formula, symmetry, case, method, computed VBM–CBM gap [eV]
GePBr, "P6_3mc, No. 186", -, HSEsol, 0.83
Mn5FePt2Ni8, P-1, "-3% biaxial strain in the (001) plane, other dimensions held", HSEsol, 0.00